- cubic La2O3 (Ia-3), interstitial Ag: HSE06 nearest-neighbour Ag–O distance, charge state +3 2.04 Å, nearest-neighbour Ag–O distance, charge state +2 2.26 Å, nearest-neighbour Ag–O distance, charge state +1 2.16 Å, nearest-neighbour Ag–O distance, charge state -1 2.75 Å